formula  system  theory  remark  saddle-point energy relative to the neutral dangling bond and HCl at infinite separation [eV]
unsaturated bond on a Si atom bonded to three O atoms, close to the interface of SiO₂ on Si₀.₇₅Ge₀.₂₅(110) strained to match Si  4.3 Å into the amorphous SiO2 from interface 2, total charge 0, reaction: Si• + HCl → Si-Cl + H  DFT-r2SCAN  one path at one site in one model; an end point may not be fully relaxed; a higher saddle may be missing; not checked against measurements  1.20